1. gaseous Fe(CO), name: carbonyliron: ωB97M-V//ωB97X-D3(BJ) (remark: spin-contaminated) weight of Fe-centered 4s orbitals in the relaxed anion's excess-electron orbital 60 %, weight of C-centered 2s orbitals in the relaxed anion's excess-electron orbital 11 %, weight of Fe-centered 3d orbitals in the relaxed anion's excess-electron orbital 4 %, fraction of the relaxed anion's excess-electron orbital outside the occupied free-atom shells 25 %, root-mean-square (RMS) radius of the orbital occupied by the extra electron in the geometry-optimized anion 2.1 Å